{"compound": "F at a subsurface interstitial site of the Al/Ir-terminated IrAl(110) surface", "system": "5 F adatoms per cell (9.8 nm⁻²), the most weakly bound one moved to its preferred site between 2.15 and 4.3 Å deep while the rest remain adsorbed", "method": "rev-vdW-DF2", "remark": "this method missed its lab check on pure metals; the layer reconstructs the surface, and other reconstructions may be lower; a whole plane shifted sideways, so it may depend on the slab's size; metastable, as a structure with a displaced host atom lies over 1 eV lower", "energy relative to F on the surface [eV]": 4.77}
{"compound": "α-cristobalite SiO2(101) with 4.9 single silanols per nm²", "system": "Hf atom (in C2H7HfO3; bonded to 3 O, and to 2 O of the surface) of the adsorbed product of the step O-Hf(OMe)3* + H2O → O-Hf(OH)(OMe)2* + MeOH (earlier: Hf(OMe)4 monomer binds at O-H and loses OMe as MeOH), coverage 0.61 per nm²", "method": "PBEsol ΔSCF on r2SCAN+rVV10 geometries", "remark": "its lab check passed, but had no case like this; its calibration, in a metal, may not carry over; the product may have lower forms; less sure for a transition metal in a compound", "core-level Hf 4f7/2 binding energy (from the vacuum level of the adsorbate-free surface, calibrated to one measured line) [eV]": 22.04}
{"compound": "normal Zn-O bond near the interface of a-HfO2 on a-In3GaZn2O8", "system": "0.9 Å into the amorphous HfO2 from interface 1, total charge 0, reaction: among the atoms of Zn-O + HF, a step that breaks O-H and Hf-O and forms Zn-O, O-Hf and O-H", "method": "RPBE", "remark": "one path at one site in one model; not checked against measurements", "energy of the initial state relative to the neutral site alone and HF in the gas [eV]": -0.09, "energy of the final state relative to the neutral site alone and HF in the gas [eV]": -0.61}
{"compound": "a free-standing (001) film of 3 cation layers cut from monoclinic (P21/c) Hf0.5Zr0.5O2", "system": "Hf and Zr in alternate planes, bare", "method": "r2SCAN+rVV10", "remark": "not checked against measurements; it may have no barrier to the lower form; only metastable; the k-mesh can miss a band edge", "electron affinity (from the bulk band edge, face with the higher vacuum level) [eV]": 3.42, "electron affinity (from the bulk band edge, face with the lower vacuum level) [eV]": 3.14}
{"compound": "bond scission in (CH3)2NNH2* to give N(CH3)2* and NH2* on the N-terminated ε-TaN(10-11) slab", "method": "RPBE//rev-vdW-DF2", "activation barrier from the adsorbed reactant [eV]": 0.32, "energy of the transition state relative to the gas-phase reactant [eV]": -0.58}
{"compound": "As1 Ga1", "system": "point defect N_i, ground-state configuration along the migration path", "method": "r2SCAN meta-GGA", "remark": "this method missed its lab check", "lowest principal value of the elastic dipole (positive if it expands the crystal) (charge 0) [eV]": -3.0, "middle principal value of the elastic dipole (positive if it expands the crystal) (charge 0) [eV]": 6.6, "highest principal value of the elastic dipole (positive if it expands the crystal) (charge 0) [eV]": 11.8}
{"compound": "gas-phase protolysis WH2Cp2 + HCl → WHCp2Cl + H2", "method": "ωB97M-V//ωB97X-D3(BJ)", "Eckart tunneling factor at the highest transition state (100 °C)": 1.3, "Eckart tunneling factor at the highest transition state (200 °C)": 1.2, "Eckart tunneling factor at the highest transition state (300 °C)": 1.1, "Eckart tunneling factor at the highest transition state (400 °C)": 1.1}
{"compound": "amorphous HfO2 with 6.7 OH/nm²", "system": "reaction O-H* + HfCp2Me2 → O-Hf(C5H5)Me2* + CpH (HfCp2Me2 = bis(cyclopentadienyl)dimethylhafnium) at a full inhibitor layer of bis(dimethylamino)dimethylsilane (bound by SiMe2(NMe2)2 + H* → SiC4H12N* + C2H7N; 1.7 per nm²), less one molecule per cell,, A = 1.19 nm² per cell", "method": "r2SCAN+rVV10", "remark": "not checked against measurements; one patch of a glass that a learned potential made", "reaction energy (from the separated reactants to the separated products) [eV]": -0.36}